Calculated properties

We ran GLLB-SC on ScGa2AlO6 (scandium gallium aluminum oxide) (R3) (uniaxially strained by -1.2% along [0001]) and found that its hole effective mass (harmonic mean over directions) is 1.277 m_e. We ran r2SCAN+D3(BJ) on SrBaTi2O6 (P4/mmm) (+2% biaxial strain in the (001) plane, other dimensions held) (remark: doubtful) and found that its hole effective mass (harmonic mean over directions) is 1.223 m_e. When beta-NaFeO2-type zinc germanium dinitride (+4.5% (001) biaxial strain, out-of-plane dimension fixed) is calculated with GGA-PBEsol, the hole effective mass (harmonic mean over directions) is 0.333 m_e, the strain energy is 55.48 meV per atom and the average in-plane normal stress (+ tensile, − compressive) is 16.14 GPa. We ran GGA-PBE on BaSrHf2O6 (P4/mmm) (+1.6% biaxial strain in the (001) plane, other dimensions held) (remark: doubtful) and found that its hole effective mass (harmonic mean over directions) is 1.302 m_e. We ran r²SCAN on Ag3VO4 (C2/c) (-2.25% biaxial strain in the (001) plane, other dimensions held) and found that its hole effective mass (harmonic mean over directions) is 1.149 m_e, its strain energy is 6.949 meV per atom and its average in-plane normal stress (+ tensile, − compressive) is -3.624 GPa. When Sr3AlAs3 (strontium aluminum arsenide) (Cmce) (uniaxially strained by -3% along [100]) is calculated with GGA-PBE, the hole effective mass (harmonic mean over directions) is 0.449 m_e, the strain energy is 5.838 meV per atom and the uniaxial stress σ (positive in tension) is -2.164 GPa. When ZrCl4 (zirconium chloride) (P2/c) is calculated with PBE+D3(BJ) (remark: doubtful), the hole effective mass (harmonic mean over directions) is 1.855 m_e. When SnSi3O8 (P2/m) is calculated with GGA-PBEsol, the hole effective mass (harmonic mean over directions) is 1.321 m_e. When ZnSnO3 (zinc tin trioxide) (R3c) is calculated with GGA-PBE (remark: doubtful), the hole effective mass (harmonic mean over directions) is 2.433 m_e. We ran LDA on SnZn2SiO6 (R3) (+2% biaxial strain parallel to (11-20)) and found that its hole effective mass (harmonic mean over directions) is 2.186 m_e, its strain energy is 8.478 meV per atom and its average in-plane normal stress (+ tensile, − compressive) is 6.813 GPa. We ran GGA-PBEsol on Ga2Si2O7 (C2/c) (remark: doubtful) and found that its hole effective mass (harmonic mean over directions) is 3.781 m_e. When β-salt of tartar (uniaxially strained by +1.5% along [010]) is calculated with PBE+D3 (remark: doubtful), the hole effective mass (harmonic mean over directions) is 4.500 m_e. When polar orthorhombic zirconium(IV) oxide (-1% biaxial strain parallel to (100)) is calculated with LDA, the hole effective mass (harmonic mean over directions) is 1.878 m_e. We ran LDA on Ca2SrSnF8 (calcium strontium tin fluoride) (P4mm) and found that its hole effective mass (harmonic mean over directions) is 1.701 m_e. We ran GGA-PBE on α-TeVO4 (uniaxially strained by +4.5% along [100]) (remark: doubtful) and found that its hole effective mass (harmonic mean over directions) is 3.688 m_e. When In2AlAs3 (indium aluminum arsenide) (P3m1) (uniaxially strained by -3% along [1-100], zero transverse strain) is calculated with GGA-PBEsol (remark: doubtful: the gap is so narrow that the bands may be inverted), the hole effective mass (harmonic mean over directions) is 0.056 m_e. When alpha-Ga4GeO8 is calculated with GLLB-SC, the hole effective mass (harmonic mean over directions) is 3.723 m_e. We ran LDA on rock-salt rubidium bromide (Fm-3m) (-1.5% biaxial strain parallel to (110)) and found that its hole effective mass (harmonic mean over directions) is 1.151 m_e, its strain energy is 1.657 meV per atom and its average in-plane normal stress (+ tensile, − compressive) is -0.487 GPa. We ran LAK on RbMg4YAs4 (P2/m) and found that its hole effective mass (harmonic mean over directions) is 0.292 m_e. When cubic calcium zirconium trioxide (Pm-3m) (lattice parameters set to SrZrO3 values) is calculated with revPBE (remark: doubtful), the hole effective mass (harmonic mean over directions) is 1.365 m_e. We ran GGA-PBE on Ta3VO10 (tantalum vanadium oxide) (Amm2) (remark: doubtful) and found that its hole effective mass (harmonic mean over directions) is 4.707 m_e. When SnZn2GeO6 (R3) is calculated with GGA-PBE (remark: doubtful), the hole effective mass (harmonic mean over directions) is 2.784 m_e. We ran GGA-PBEsol on K3B2Ta2NbO12 (Amm2) (remark: doubtful) and found that its hole effective mass (harmonic mean over directions) is 3.061 m_e. We ran r2SCAN+rVV10 on a two-dimensional structure of Ge2S3Se and found that its hole effective mass (harmonic mean over directions) is 0.352 m_e.